Simulation summary

calcium hafnium zirconium nitride Ca3Hf5Zr2N10 (R-3m); r2SCAN; decomposition energy ΔEd (compound minus competing phases) 21 meV per atom; cohesive energy Ec 6.74 eV atom⁻¹; total DOS at the Fermi energy 0.16 per eV per atom
Sr-Pt-Sn compound Sr2Pt6Sn (Fm-3m); PBEsol; ρ 13.34 g/cm3; decomposition energy ΔEd (compound minus competing phases) 257 meV per atom; total DOS at the Fermi energy 0.37 per eV per atom
BiTa3Sb2O12 (C2/c); r2SCAN; ρ 7.94 g/cm3; decomposition energy ΔEd (compound minus competing phases) 3 meV per atom; cohesive energy Ec 6.02 eV atom⁻¹
garnet-type Li3O12Te2Y3; r2SCAN; calculated Eg 4.28 eV
K2Si4O9 (R3m); r2SCAN; calculated Eg 4.76 eV
AlB6O18ScSr6 (R-3); r2SCAN; shear modulus G 55 GPa; elastic modulus (E) 139 GPa
barium nickel carbide BaNiC2 (P4/mmm); HSE06; calculated Eg 0.00 eV
calcium gadolinium manganese oxide Ca8Gd15MnO32 (C2/m); r2SCAN; volume 16.2 Å^3/atom
nickel gallium silicide Ni2GaSi3 (C222_1); r2SCAN; magnetization M 0.00 μB per atom
zirconium titanium carbide Zr3TiC4 (Pm-3m); r2SCAN; heat of formation -0.93 eV atom⁻¹
RbNaCu2O4 (Pnma); r2SCAN; B0 38 GPa
cesium potassium titanium oxide Cs16K2Ti4O17 (P-1); r2SCAN; ρ 4.47 g/cm3; decomposition energy ΔEd (compound minus competing phases) 18 meV per atom; cohesive energy Ec 4.16 eV atom⁻¹
Mg-Ru-Zn-Al compound MgRu16Zn2Al (C2/m), non-spin-polarized; r2SCAN; heat of formation -0.02 eV atom⁻¹
Ru-Pt compound RuPt4 (R-3m); r2SCAN; volume 14.9 Å^3/atom
Ba-Pt-Au compound Ba2PtAu2 (Cmcm); r2SCAN; volume 29.1 Å^3/atom
scandium indium sulfide Sc6In5S11 (P-3m1); r²SCAN+rVV10; ρ 4.16 g/cm3; decomposition energy ΔEd (compound minus competing phases) 59 meV per atom; cohesive energy Ec 4.87 eV atom⁻¹; total DOS at the Fermi energy 0.13 per eV per atom
Ag2BaSe4Si (I222); HSE06 with spin-orbit coupling; Eg,dir − Eg (HSE06+SOC) 0.22 eV; Eg(HSE06) − Eg(HSE06+SOC) 0.00 eV
Fe-Ir-Ga-Al compound FeIr2Ga2Al (P4/nmm); r2SCAN; ρ 12.43 g/cm3; decomposition energy ΔEd (compound minus competing phases) 121 meV per atom; cohesive energy Ec 5.18 eV atom⁻¹; total DOS at the Fermi energy 0.41 per eV per atom
barium titanium oxide Ba4Ti3O10 (Fmm2); HSE06; calculated minimum direct band gap 4.12 eV; calculated Eg^SOC 3.87 eV
RuGe20Te2 (P-3m1); r²SCANh; heat of formation -0.03 eV atom⁻¹
Al8Mg3S10Sc2Te8 (P-3m1); HSE06+D3; calculated minimum direct band gap 3.01 eV; calculated Eg^SOC 2.57 eV; ρ 3.77 g/cm3; decomposition energy ΔEd (compound minus competing phases) 47 meV per atom
Hf-Co-Ni compound Hf5Co2Ni10 (Imm2); r2SCAN; volume 13.8 Å^3/atom
Be2MgO8P2(0001) slab (R3); r2SCAN (remark: may be polar); specific surface energy 1.07 J/m^2
BaSc3Os2Ge (P4/nmm); r2SCAN; heat of formation -0.58 eV atom⁻¹